Simulation summary

With SevenNet-l3i5+D3(BJ) (machine-learned potential), we obtain for zinc orthogermanate (space group Imma) a lowest zone-centre optic mode frequency (negative when imaginary) of 83.63 1/cm.
Calculations on Cd3HgS4 (space group P-43m) with GAM yield a lowest zone-centre optic mode frequency (negative when imaginary) of 40.41 1/cm.
With DFT-r2SCAN, we obtain for Ag4ScZr3 (space group I4mm) (remark: without LO-TO splitting) a highest Γ-point phonon frequency of 231 1/cm.
With r2SCAN+D3(BJ)-ATM, we obtain for Al6O12W (space group R-3) a harmonic mean of the directional hole effective masses of 1.017 m₀.
Calculations on ordered Mg0.4Cd0.4Zn0.2Se (space group Imm2) with DFT-r2SCAN yield an average electron effective mass of 0.16 m₀.
Calculations on CdAlInO4 (space group Imma) with DFT-r2SCAN yield a static relative permittivity of 10.3.
With GFN1-xTB (tight binding), we obtain for ε-Ti2N (space group P42/mnm) (+1.5% uniaxial strain along [110]) an E_strained − E_unstrained of 0.774 meV atom⁻¹ and a uniaxial stress (+ tensile, − compressive) of 1.206 GPa.
With MACE-MPA-0 (machine-learned potential), we obtain for TaMoSi (space group Cmcm) (remark: without LO-TO splitting) a highest Γ-point phonon frequency of 409 1/cm.
Calculations on ordered Ga2Sb0.5P0.5Bi (space group I-4) with MACE-MPA-0 (machine-learned potential) yield an isotropic shear modulus μ (Hill approximation) of 23.26 GPa, a Hill-averaged Young's modulus of 60.53 GPa, an elastic stiffness coefficient c11 of 71.11 GPa, an elastic stiffness coefficient c12 of 41.05 GPa, an elastic stiffness coefficient c13 of 40.80 GPa and an elastic stiffness coefficient c33 of 68.94 GPa.
With vdW-DF3-opt1, we obtain for ordered Zr0.25Ti0.75S1.75Se0.25 (space group P3m1) a DOS within ~0.4 eV of EF of 0.279 states/eV per atom.
Calculations on AlAsGa2S3 (space group Cm) with DFT (LDA) yield a harmonic mean of the directional hole effective masses of 0.499 m₀ and a highest phonon frequency at q = 0 for the cell used in the calculation of 502.9 1/cm.
With LDA+U+SOC, we obtain for EuIO4P2 (space group P4/mmm) a DOS within ~0.2 eV of EF of 0.467 states/eV per atom, a maximum local spin moment of 6.120 Bohr magnetons and a maximum absolute local orbital moment of 1.165 Bohr magnetons.